DFT results

formula  space group  case  theory  remark  result
Ge4SSeTe2  R3m  -  DFT-PBEsol  -  C33 55.85 GPa; C44 32.82 GPa; Hill-averaged Poisson ratio 0.248; polycrystalline longitudinal sound velocity 3.809 km/s; shear sound speed (polycrystalline) 2.204 km/s; Debye characteristic temperature from elastic data 255.1 K
ScK2SbTe3S  Pm  uniaxially strained by -1.2% along [001]  DFT-r2SCAN  -  ε_s 21.2
BaSrAuAg  F-43m  -  HISS  -  theoretical VBM–CBM gap 0.00 eV
Ga7As6Sb  I-4m2  -  mBEEF  -  theoretical VBM–CBM gap 0.53 eV
TeP2O6F2  P-3  -1% (0001) biaxial strain  HSE06+D3  without LO-TO splitting  maximum zone-center phonon frequency (no LO-TO splitting) 1090 cm-1
B4PAsSb2  Pmm2  external pressure of 6 GPa  B1WC  -  theoretical E_g^dir 1.024 eV
ZnC4H4SeS3  P1  at 2 GPa  DFT-PBEsol  -  lowest zone-center optical phonon frequency (negative if imaginary) 31.58 cm-1; average high-frequency dielectric constant 4.419; zero-frequency electronic refractive index (directional average) 2.102
Bi2STeF2  P3m1  -  r²SCAN+D3(BJ)  -  m_h* (harmonic average over directions) 0.651 mₑ
scandium niobium phosphide ScNbP2  R-3m  -  DFT-PBEsol  -  formation energy -1.18 eV atom⁻¹
WMoSe2Te2  P3m1  -  rVV10  -  formation energy -0.28 eV atom⁻¹
hafnium antimonide Hf3Sb  Pm-3n  -  OFR2  -  mean atomic volume 20.9 A^3/atom
titanium zirconium tin sulfide TiZrSnS6  Cm  -  rVV10  -  mean atomic volume 22.5 A^3/atom
Ru2Si  I4/mmm  on the lattice of Pt2Si  MACE-MPA-0 (machine-learned potential)  doubtful  lowest zone-center optical phonon frequency (negative if imaginary) 118.5 cm-1
intermetallic Co4CuAgAl4  Pm  -  DFT-r2SCAN  doubtful  formation energy -0.04 eV atom⁻¹
B2 RuAl  Pm-3m  +0.5% biaxial strain in the (110) plane  rSCAN  -  electronic density of states near the Fermi level (within about 0.2 eV) 0.772 states/eV per atom; mean Fermi speed 5.719 10⁵ m/s
lead tin selenide Pb3SnSe4  R-3m  -2% (0001) biaxial strain  DFT-PBEsol  -  lowest zone-center optical phonon frequency (negative if imaginary) 41.10 cm-1
Sr3GeO5  P-43m  at 5 GPa  DFT-PBEsol  -  mean atomic volume 15.6 A^3/atom
chromium nickel phosphide CrNiP  P-62m  -  DFT-r2SCAN  -  mean atomic volume 11.9 A^3/atom
gallium vanadium oxide GaVO4  Cmcm  -  DFT (LDA)  -  mean atomic volume 11.2 A^3/atom
barium copper silver germanide Ba2CuAgGe6  Amm2  -  PET-MAD-S 1.6 (machine-learned potential)  -  shear sound speed (polycrystalline) 2.047 km/s; Debye characteristic temperature from elastic data 242.6 K
nickel platinum fluoride NiPtF6  R-3  -  DFT-HSE06  -  theoretical VBM–CBM gap 4.44 eV
WMoNaK3O8  P3m1  -  DFT-PBEsol  doubtful  m_h* (harmonic average over directions) 4.302 mₑ
HgPb3SeTe3  Amm2  -  DFT-r2SCAN  -  m_h* (harmonic average over directions) 0.160 mₑ
NbNa2O3F  I4mm  -  DFT-r2SCAN  -  m_h* (harmonic average over directions) 1.611 mₑ